Computed values

r2SCAN+U gives rutile molybdenum(IV) oxide a largest local moment of 1.24 μ_B, a magnetic polarization J of 0.67 T and an absolute value of the spin polarization at E_F of 100 %.

r2SCAN+rVV10 gives Co3I14Li6 in P-1, No. 2 a largest local moment of 2.52 μ_B, a magnetic polarization J of 0.00 T and a FM stabilisation energy against the most favourable competing order of -6.7 meV per magnetic atom.

r2SCAN meta-GGA predicts that C3Cr2U2 in C2/m, No. 12 (remark: the magnetic order is undecided) has a largest local moment of 0.46 μ_B, a magnetic polarization J of 0.00 T, an absolute value of the spin polarization at E_F of 0.0 % and a FM stabilisation energy against the most favourable competing order of -3 meV per magnetic atom.

r2SCAN+U+rVV10 predicts that potassium pentafluoromanganate(III) (K2MnF5) in P-1, No. 2 (remark: the magnetic order is undecided) has a largest local moment of 3.26 μ_B, a magnetic polarization J of 0.37 T and a FM stabilisation energy against the most favourable competing order of 0.0 meV per magnetic atom.

r2SCAN+rVV10 predicts that FNi6Se5 in Cmm2, No. 35 has a largest local moment of 0.76 μ_B, a magnetic polarization J of 0.00 T, an absolute value of the spin polarization at E_F of 0.0 % and a FM stabilisation energy against the most favourable competing order of -9 meV per magnetic atom.

r2SCAN+U gives iron titanium trioxide (FeTiO3) in C2/c, No. 15 a largest local moment of 3.35 μ_B, a magnetic polarization J of 0.00 T and a FM stabilisation energy against the most favourable competing order of -7 meV per magnetic atom. Experiment gives FeTiO3 (ilmenite, R-3) an ordered moment of 4 μB (for Fe).

r2SCAN meta-GGA gives CoF6Re in R-3, No. 148 a largest local moment of 2.58 μ_B and a magnetic polarization J of 0.00 T.

r2SCAN+U predicts that AsFeMnO5 in C2/c, No. 15 has a largest local moment of 4.22 μ_B, a magnetic polarization J of 0.00 T and a FM stabilisation energy against the most favourable competing order of -90 meV per magnetic atom.

r2SCAN meta-GGA predicts that CNaNpO5 in Pmn2_1, No. 31 (remark: the magnetic order is undecided) has a largest local moment of 1.56 μ_B, a magnetic polarization J of 0.21 T and a FM stabilisation energy against the most favourable competing order of 0.0 meV per magnetic atom.

r2SCAN+U gives Ni3O8Zn4 in I4/mmm, No. 139 a largest local moment of 1.67 μ_B, a magnetic polarization J of 0.00 T and a FM stabilisation energy against the most favourable competing order of -106 meV per magnetic atom.

r2SCAN meta-GGA gives Eu2Pd4CuAu in P4/mmm a largest local moment of 6.60 μ_B, a magnetic polarization J of 0.00 T, an absolute value of the spin polarization at E_F of 0.0 % and a FM stabilisation energy against the most favourable competing order of -7 meV per magnetic atom.

r2SCAN+U gives CsFeMo2O8 in P-3m1, No. 164 (remark: the magnetic order is undecided) a largest local moment of 4.05 μ_B, a magnetic polarization J of 0.00 T and a FM stabilisation energy against the most favourable competing order of 0.0 meV per magnetic atom.

r2SCAN meta-GGA predicts that GdIr in Fm-3m, No. 225 has a largest local moment of 6.99 μ_B, a magnetic polarization J of 1.77 T, an absolute value of the spin polarization at E_F of 46 % and a FM stabilisation energy against the most favourable competing order of 2 meV per magnetic atom.

r2SCAN meta-GGA gives KSrRuO4 in P4/nmm a largest local moment of 1.29 μ_B, a magnetic polarization J of 0.00 T and a FM stabilisation energy against the most favourable competing order of -90.7 meV per magnetic atom.

r2SCAN+U gives LiNi4O5 in I4/m, No. 87 a largest local moment of 1.56 μ_B, a magnetic polarization J of 0.00 T, an absolute value of the spin polarization at E_F of 0.0 % and a FM stabilisation energy against the most favourable competing order of -26 meV per magnetic atom.

r2SCAN meta-GGA gives RaOs2O6 in P41212 a largest local moment of 1.04 μ_B, a magnetic polarization J of 0.00 T and a FM stabilisation energy against the most favourable competing order of -201 meV per magnetic atom.

r2SCAN meta-GGA gives triiron phosphide (Fe3P) in Fm-3m, No. 225 a largest local moment of 2.71 μ_B, a magnetic polarization J of 1.70 T, an absolute value of the spin polarization at E_F of 18 % and a FM stabilisation energy against the most favourable competing order of 103 meV per magnetic atom. Experiment gives Fe3P (Fe3P type, I-4) an ordered moment of 1.84 μB (for Fe, Fe(II) site, neutron diffraction). Experiment gives Fe3P (tetragonal, I-4) a saturation magnetisation of 1.19 T (293 K).

r2SCAN+U predicts that Cr4O12Ti3Y in R-3, No. 148 has a largest local moment of 3.08 μ_B, a magnetic polarization J of 0.84 T and a FM stabilisation energy against the most favourable competing order of 2 meV per magnetic atom.

r2SCAN meta-GGA predicts that CoH6LaNi4 in P3m1, No. 156 has a largest local moment of 1.42 μ_B, a magnetic polarization J of 0.00 T and an absolute value of the spin polarization at E_F of 0.0 %.

DFT (PBE) gives BaMnSiO4 in P63 a largest local moment of 3.81 μ_B, a magnetic polarization J of 0.00 T and a FM stabilisation energy against the most favourable competing order of -9 meV per magnetic atom.

r2SCAN+rVV10 gives Al2Cr4Cs3F21 in Cmcm, No. 63 a largest local moment of 2.36 μ_B, a magnetic polarization J of 0.00 T and a FM stabilisation energy against the most favourable competing order of -18 meV per magnetic atom.

r2SCAN+U predicts that Ba2F12K2V3 in P-3, No. 147 has a largest local moment of 2.19 μ_B, a magnetic polarization J of 0.00 T and a FM stabilisation energy against the most favourable competing order of -114.9 meV per magnetic atom.

r2SCAN meta-GGA gives B10Gd3W2 in P2/m, No. 10 a largest local moment of 6.99 μ_B, a magnetic polarization J of 1.49 T, an absolute value of the spin polarization at E_F of 20 % and a FM stabilisation energy against the most favourable competing order of 2 meV per magnetic atom.

r2SCAN+U predicts that dinickel trioxide (Ni2O3) in R-3c, No. 167 has a largest local moment of 1.17 μ_B, a magnetic polarization J of 0.51 T, an absolute value of the spin polarization at E_F of 100 % and a FM stabilisation energy against the most favourable competing order of 36 meV per magnetic atom.